BeMg3S2Se2 (R3m) by DFT-PBEsol -> bulk modulus K 58 GPa
BaCa2Al (Cmcm), fixed BaCa2Sn cell by DFT-r2SCAN -> bulk modulus K 20 GPa